DFT results

When triclinic NiCaP2O7 [P-1] is calculated with r²SCAN+U, the shear modulus is 48 GPa and the Young's modulus is 122 GPa.